First-principles data

According to DFT-r2SCAN, Sn8S3Se4Te [P4/mmm] has a volume of 27 Å³ per atom.